Simulation summary

We ran a learned potential (on structures that it relaxed and DFT didn't) on scheelite-type calcium molybdate (ion: H, by: interstitial, directions: 3) and found that its Em (H_i, 3D, MLIP) is 0.68 eV.
When Rb2GeW3O12 (P4_332, cubic) (ion: H, by: interstitial, directions: 3) is calculated with a learned potential (on structures that it relaxed and DFT didn't), the Em (H_i, 3D, MLIP) is 0.81 eV.